Simulation summary

According to r2SCAN with a full core hole, an O atom (neighbours Ga at 1.86 Å (which has 4 O), Ga at 1.88 Å (4 O), Zn at 2.05 Å (5 O)) in amorphous InGaZnO4 (defect-free, quenched sample 1, 1 eV broadening, energy scale calibrated to ZnO's measured peak) (remark: such values missed their lab check; a learned potential made the glass) has an oxygen K-edge photoabsorption onset (defined by σ reaching 0.25 Mb) of 532.15 eV, a centroid energy of the O K-edge absorption spectrum between 528 and 548 eV of 538.62 eV, a location of the 1st of 2 maxima in the O K-edge absorption cross-section of 534.7 eV and a position of the 2nd of 2 oxygen K-edge absorption peaks of 538.5 eV.